Calculated properties

Pb₂₆CrSe₂₇ (I4/mmm, tetragonal) by HSEsol (remark: the magnetic order is undecided) -> net spin moment 0.07 Bohr magnetons per atom
MoGeSi (P4/nmm, tetragonal) by r2SCAN meta-GGA -> enthalpy of formation -0.27 eV per atom
Li₉Zn₇N₈ (F4̄3m, cubic) by r2SCAN meta-GGA -> volume 9.5 Å³ per atom
K23In(CN2)12 (P1) by B3LYP -> volume 18.9 Å³ per atom
NaTa₇Nb₂C₉ (P2/m, monoclinic) by r2SCAN meta-GGA -> G-modulus 185 GPa, modulus of elasticity 449 GPa
MnIrBi4 (P21212), (012) surface by r2SCAN+rVV10 -> electron work function 4.22 eV
(100)-oriented orthorhombic Zr₃N₄ surface by the study of adsorption in HSE06+D4 (starting from r2SCAN's structures) -> E_ads of CO (HSE06+D4) -1.86 eV
Ba₄Fe₄MoO₄(SO₄)₇ (P1, triclinic) by r2SCAN+U -> volume 14.0 Å³ per atom
(001)-oriented HgNb₇S₁₆ surface (P2/c, monoclinic) by r2SCAN+rVV10 -> specific surface energy 0.17 J/m²
Bi₈GeV₇O₃₂ (P1, triclinic) by r2SCAN meta-GGA -> volume 13.2 Å³ per atom
Cu13Se2S5 (P21) by r2SCAN meta-GGA -> G-modulus 20 GPa, modulus of elasticity 55 GPa
Cs2CuBi (Cmcm), interstitial H by r2SCAN, against HSE06's band edges -> EC − ED 0.93 eV, acceptor level above the VBM 0.79 eV, deepest defect level measured from the nearest band edge 0.55 eV, ΔE_form(H_i, q = +1) at the VBM 0.61 eV
Zn3BeTe4 (I-42m) by DD-r2SCANH with spin-orbit coupling -> calculated energy band gap 2.74 eV
RbV18S4 (P4/mmm) by r2SCAN meta-GGA (remark: the magnetic order is undecided) -> maximum local magnetic moment 0.82 μ_B, net magnetization 0.02 T, magnitude of the spin polarization at the Fermi level 16 %
Li7Co8GaC32O32 (R3m) by r2SCAN meta-GGA -> enthalpy of formation -0.80 eV per atom
(013)-oriented ordered Ta₀.₅Nb₀.₅CuAl surface (Amm2, orthorhombic) by r2SCAN meta-GGA -> specific surface energy 2.31 J/m²
ZrZnAl2 (P4/mmm) by r2SCAN meta-GGA -> G-modulus 85.7 GPa, modulus of elasticity 205 GPa
(103)-oriented Y₂BiO₂ surface (I4/mmm, tetragonal) by RPBE (remark: on (103), next to O and Y) -> RPBE energy of H₂ fragments coadsorbed on neighboring sites 0.57 eV
La₄Zn₂TaVO₁₂ (P1̄, triclinic) by HSE06 hybrid DFT -> calculated smallest valence-to-conduction band separation at the same k-point 3.11 eV, calculated band gap in the presence of spin-orbit coupling 3.11 eV
Ti₂C (P3̄m1, trigonal), isolated O impurity by r2SCAN meta-GGA -> ΔH_sol(O on C site) -6.10 eV, enthalpy of solution of O substituting for C at the solubility limit 0.10 eV, volume change per O atom substituting for C -3.3 Å³
NaY₂CuSe₄ (Cmcm, orthorhombic) by r2SCAN meta-GGA -> D_calc 4.95 g cm⁻³, signed distance to the hull of all other phases (positive above) 6 meV/atom, cohesive energy Ec 4.62 eV per atom
(001)-oriented Ca₂PdO₃ surface (Immm, orthorhombic) by r2SCAN meta-GGA -> ionisation energy 3.44 eV
SrReO₄ (Cmcm, orthorhombic) by r2SCAN meta-GGA -> bulk modulus B0 113 GPa
RbBiTe2 (R-3m) by HSE06 with spin-orbit coupling -> calculated energy band gap 0.78 eV